First-principles data

interstitial O at the asymmetric 53° GB in hexagonal close-packed Ru with boundary planes (12 -10 -2 3)/(-4 -6 10 13), site ranked 65 of 161 by stability with a machine-learned interatomic potential (1 = most stable), 0.77 solute atoms/nm² by r2SCAN + Landauer transport (remark: this method missed its lab check on pure metals' clean boundaries) → solute-induced increase in specific grain boundary resistance 0.069 fΩ m², RA product 0.856 fΩ m², R̄ (incident from the (12 -10 -2 3) grain) 54.1 %, R̄ (incident from the (-4 -6 10 13) grain) 61.0 %, Landauer conductance per unit area 0.6727 ×10¹⁵ S/m²
Mg substituting for Al at the Σ5 (310)[001] symmetric tilt grain boundary in CsCl-type RuAl, 1.18 solute atoms per nm² by LAK + Landauer transport (remark: the same calculation in r2SCAN missed its lab check on pure metals' clean boundaries; may not be converged) → solute-induced increase in specific grain boundary resistance 0.040 fΩ m², RA product 2.61 fΩ m², electron reflection coefficient R (mean) 77.2 %, Landauer conductance per unit area 0.2961 ×10¹⁵ S/m²
F solute occupying an interstitial site at a Σ75 (3 4̄ 0)/(2 1̄1 10) asymmetric boundary in bcc Mo, θ = 52.2°, site ranked 41 of 129 by stability with a machine-learned interatomic potential (1 = most stable), 0.67 solute atoms/nm² by LAK + Landauer transport (remark: the same calculation in r2SCAN missed its lab check on pure metals' clean boundaries; it moved off that site as it relaxed) → solute-induced increase in specific grain boundary resistance 0.033 fΩ m², RA product 1.03 fΩ m², mean reflection coefficient for electrons arriving from the (3 4̄ 0) grain 54.3 %, mean reflection coefficient for electrons arriving from the (2 1̄1 10) grain 53.6 %, Landauer conductance per unit area 0.5230 ×10¹⁵ S/m²
N in the Σ = 5 (210) symmetric tilt boundary of fcc Ir, tilt axis [001], interstitial, 1.21 solute atoms/nm² by PBEsol + SOC + Landauer transport (remark: the same calculation in r2SCAN missed its lab check on pure metals' clean boundaries; may not be converged) → solute-induced increase in specific grain boundary resistance 0.050 fΩ m², RA product 0.549 fΩ m², electron reflection coefficient R (mean) 51.8 %, Landauer conductance per unit area 0.9431 ×10¹⁵ S/m²
Ag at the Σ17 (410)[001] symmetric tilt grain boundary in fcc Cu, substitutional at Cu site, 1.26 solute atoms/nm² by r2SCAN + Landauer transport (remark: this method missed its lab check on pure metals' clean boundaries; may not be converged) → solute-induced increase in specific grain boundary resistance 0.009 fΩ m², RA product 0.138 fΩ m², electron reflection coefficient R (mean) 13.6 %, Landauer conductance per unit area 0.9813 ×10¹⁵ S/m²
Σ3 (112)[11̄0] symmetric tilt grain boundary of CsCl-structured NiAl with substitutional Si on Ni sites, number of solute atoms per unit GB area = 2.49 nm⁻² by PBEsol + Landauer transport (remark: the same calculation in r2SCAN missed its lab check on pure metals' clean boundaries; the solute changed the boundary's structure; may not be converged) → solute-induced increase in specific grain boundary resistance 0.232 fΩ m², RA product 0.512 fΩ m², electron reflection coefficient R (mean) 35.0 %, Landauer conductance per unit area 0.6830 ×10¹⁵ S/m²